Crystal; System; Functional; Remark; Result
gas-phase protolysis Si(CH3)(N(CH3)2)(NH2)2 + NH3 → Si(N(CH3)2)(NH2)3 + CH4; -; PBE0-D3(BJ)//ωB97X-D3(BJ); -; ΔHr(T = 298 K) -66.7 kJ/mol
amorphous InGaZnO4 of low density (5.24 g/cm³); "O atom (bonded to 2 In, 1 Ga and 1 Zn; 3.82 Å from the defect) at an O vacancy (charge +2; the missing O was bonded to 1 In, 1 Ga and 1 Zn; nearest metals Zn at 1.8 Å, In at 2.3 Å, Ga at 2.5 Å, Ga at 3.5 Å and In at 4.0 Å)"; r²SCAN; "not checked against measurements; a learned potential made the glass; includes a lasting rearrangement of the glass; without the cell's charged background, about 0.2 eV higher per unit of positive charge; with the core hole its sign may differ"; "O 1s binding energy shift in the initial-state approximation, relative to the O mean in the pristine film 0.12 eV; initial-state contribution to the O 1s binding energy shift, referenced to the same atom with no defect present -0.15 eV"
ferroelectric orthorhombic HfO₂; Y-for-Hf substitution paired with an O vacancy defect, charge 0, spin 1/2, on the O site with 3 Hf at a mean 2.10 Å, about C1 symmetry, nucleus: O with 3 Hf at 2.02 to 2.21 Å, 4.02 Å from the atom with the most spin; HSE06; the electron may be partly the host's own; "a_iso(¹⁷O) -8.71 MHz; A_dip(¹⁷O) (A∥ = A_iso + 2A_dip) -2.17 MHz; eQV_zz/h at the ¹⁷O nucleus 1.78 MHz; quadrupole asymmetry parameter 0.43; local spin population from Voronoi analysis 0.039 electrons; s-projected spin magnetization within the atom's PAW sphere 0.001 electrons"
cubic zinc-blende GaN with 4.17% of the cations substituted by Mg and 4.17% by Sn; stress-free, Ga₄₄Mg₂Sn₂N₄₈ SQS supercell, one configuration; GGA-PBEsol; not checked against measurements; relative energy (wurtzite phase = 0) 20.7 meV per formula unit
H loss from adsorbed (CH₃)₂NNH₂ to give CH₃N(CH₂)NH₂* and H* on Rh(111) after preadsorption of 1.9 C5H5 per nm²; 1.57 nm² surface supercell; harmonic transition-state theory on RPBE//rev-vdW-DF2; "may be too fast, as any rise to the separated fragments isn't counted; the reactant is unbound in this method, so this means little"; "base-10 logarithm of the forward reaction rate constant in s⁻¹ at 200 °C 4.3; base-10 logarithm of the forward reaction rate constant in s⁻¹ at 300 °C 5.7; base-10 logarithm of the forward reaction rate constant in s⁻¹ at 400 °C 6.8"
a-In–Ga–Zn–O with cation ratio In:Ga:Zn = 1:4:1; O atom (neighbours Ga at 1.86 Å (which has 5 O), Ga at 1.89 Å (5 O), In at 2.11 Å (5 O)), defect-free, melt-quenched sample 7, broadened by 1 eV, energy scale aligned to the experimental peak of ZnO; LAK with a full core hole on r2SCAN geometries; "not checked against measurements; a learned potential made the glass"; "cross section at the 1st of 2 maxima in the O K-edge NEXAFS spectrum 1.24 Mb; O K-edge XAS peak cross-section (peak 2 of 2) 0.65 Mb"
V_O near the Al₂O₃/In₀.₅Ga₀.₅As(001) interface (As-terminated In₀.₅Ga₀.₅As); interface 1 (upper In₀.₅Ga₀.₅As(001), As-terminated, against Al₂O₃) + 1.8 Å into a-Al₂O₃, site with 4 bonded Al; r²SCAN; "one site in one model; the same calculation in HSE06 missed its lab check"; effective electron correlation energy, U_eff, of the defect in charge state -1 -0.20 eV
Hf-site Zn near the a-HfO₂/a-In₃GaZn₂O₈ interface; d = 1.7 Å from interface 2 into a-HfO₂, local coordination 6 × O; HSE06; "one site in one model; involves a charge at which the stack's own anions bond to each other; not converged with the cell's size; this method missed its lab check"; "thermodynamic transition level ε(+2/0) relative to the valence band maximum of amorphous In₃GaZn₂O₈ 1.33 eV; energy from the +2/0 transition level up to the amorphous In₃GaZn₂O₈ CBM 0.94 eV; thermodynamic transition level ε(+2/0) relative to the valence band maximum of amorphous HfO₂ 1.27 eV; energy from the +2/0 transition level up to the amorphous HfO₂ CBM 4.28 eV; thermodynamic transition level ε(0/-2) relative to the valence band maximum of amorphous In₃GaZn₂O₈ 1.69 eV; energy from the 0/-2 transition level up to the amorphous In₃GaZn₂O₈ CBM 0.57 eV"